We ran MGGAC on Ag4Au5Zn in #10 (+0.5% axial strain in the [100] direction) and found that its D(E) averaged from about 0.2 eV below to about 0.2 eV above EF is 0.264 states/eV per atom.
When BaAg2GeSe3S in #8 (-1.5% isotropic strain within the (010) plane) is calculated with DFT-PBEsol, the D(E) averaged from about 0.2 eV below to about 0.2 eV above EF is 0.011 states/eV per atom, the strain energy per atom is 2.726 meV/atom and the mean in-plane stress σ∥ (positive = tensile) is -1.128 GPa.
We ran DFT (LDA) on Ta2TiSi2C5 in #156 (at p = 20 GPa) and found that its D(E) averaged from about 0.2 eV below to about 0.2 eV above EF is 0.376 states/eV per atom.
When Ni3B2 in #74 is calculated with DFT (r2SCAN), the D(E) averaged from about 0.2 eV below to about 0.2 eV above EF is 0.314 states/eV per atom.
We ran rev-vdW-DF2 on SiBiTe3 in #11 (remark: doubtful) and found that its D(E) averaged from about 0.2 eV below to about 0.2 eV above EF is 0.418 states/eV per atom.
When SrAuAs in #187 is calculated with hybrid DFT (HSE06), the D(E) averaged from about 0.2 eV below to about 0.2 eV above EF is 0.145 states/eV per atom, the VRH shear modulus G is 32.48 GPa, the E_Hill is 82.66 GPa, the single-crystal elastic constant C11 is 137.3 GPa, the single-crystal elastic constant C12 is 60.37 GPa and the single-crystal elastic constant C13 is 21.90 GPa.
When TiTaAl in #194 is calculated with DFT-PBEsol, the D(E) averaged from about 0.2 eV below to about 0.2 eV above EF is 0.410 states/eV per atom, the VRH shear modulus G is 90.91 GPa, the E_Hill is 228.6 GPa, the single-crystal elastic constant C11 is 289.7 GPa, the single-crystal elastic constant C12 is 106.4 GPa and the single-crystal elastic constant C13 is 69.36 GPa.
We ran DFT-PBEsol on lutetium monotelluride in #194 (remark: doubtful) and found that its D(E) averaged from about 0.2 eV below to about 0.2 eV above EF is 0.364 states/eV per atom.
When Ru3Co4Ga in #123 is calculated with DFT (r2SCAN), the D(E) averaged from about 0.2 eV below to about 0.2 eV above EF is 1.227 states/eV per atom.
When AgCu8 in #162 (+0.5% axial strain in the [1-100] direction) is calculated with WC (remark: doubtful: the k-mesh, or the interpolation on it, may be too coarse), the D(E) averaged from about 0.2 eV below to about 0.2 eV above EF is 0.255 states/eV per atom.
We ran DFT (LDA) on Rb2NaZnF6 in #225 and found that its D(E) averaged from about 0.2 eV below to about 0.2 eV above EF is 0.855 states/eV per atom.
When HgAsP in #24 is calculated with hybrid DFT (HSE06), the D(E) averaged from about 0.2 eV below to about 0.2 eV above EF is 0.051 states/eV per atom.
We ran SOGGA on SrCd5Bi4 in P-3m1 (+0.5% uniaxial strain along [11-20]) and found that its D(E) averaged from about 0.2 eV below to about 0.2 eV above EF is 0.275 states/eV per atom.
We ran DFT (LDA) on NiRu7 in P-6m2 (-1% biaxial strain in the (10-10) plane) and found that its D(E) averaged from about 0.2 eV below to about 0.2 eV above EF is 1.105 states/eV per atom.
When Nb3FeCu in #69 (at the lattice parameters of Zr3FeCu) is calculated with DFT (r2SCAN), the D(E) averaged from about 0.2 eV below to about 0.2 eV above EF is 1.172 states/eV per atom.
When HfTaSe4 in #164 is calculated with DFT (r2SCAN), the D(E) averaged from about 0.2 eV below to about 0.2 eV above EF is 0.389 states/eV per atom.
We ran DFT-PBEsol on CaPt2As in #122 and found that its D(E) averaged from about 0.2 eV below to about 0.2 eV above EF is 0.435 states/eV per atom.
When AgAuSn8 in #21 is calculated with DFT (LDA), the D(E) averaged from about 0.2 eV below to about 0.2 eV above EF is 0.466 states/eV per atom.
We ran DFT (r2SCAN) on MoSn2S2Se4 in #156 (at p = 6 GPa) and found that its D(E) averaged from about 0.2 eV below to about 0.2 eV above EF is 0.149 states/eV per atom.
When MgCu8 in I4/mmm (on the lattice of MgZn8) is calculated with DFT (r2SCAN), the D(E) averaged from about 0.2 eV below to about 0.2 eV above EF is 0.333 states/eV per atom.
When Ir2NiSi2 in #156 is calculated with DFT (LDA), the D(E) averaged from about 0.2 eV below to about 0.2 eV above EF is 0.707 states/eV per atom.
We ran DFT (r2SCAN) on MoRh in #123 (-0.8% isotropic strain within the (001) plane) and found that its D(E) averaged from about 0.2 eV below to about 0.2 eV above EF is 0.496 states/eV per atom, its ⟨vF⟩ is 7.633 10⁵ m/s, its strain energy per atom is 3.100 meV/atom and its mean in-plane stress σ∥ (positive = tensile) is -4.117 GPa.
When MgCoPb in #129 is calculated with DFT (r2SCAN), the D(E) averaged from about 0.2 eV below to about 0.2 eV above EF is 0.592 states/eV per atom, the VRH shear modulus G is 31.50 GPa, the E_Hill is 82.43 GPa, the single-crystal elastic constant C11 is 138.3 GPa, the single-crystal elastic constant C12 is 37.91 GPa and the single-crystal elastic constant C13 is 39.96 GPa.
We ran SG4 on Nb2Ru5Al in Pmmm and found that its D(E) averaged from about 0.2 eV below to about 0.2 eV above EF is 0.897 states/eV per atom.